Simulation summary

- zinc-blende GaSb in F-43m, Si on Ga's site, charge +1: HSE06 distance from Si to Sb (the 4 nearest Sb) 2.61 Å, stretching force constant between Si and Sb (the 4 nearest Sb) 5.7 eV/Å²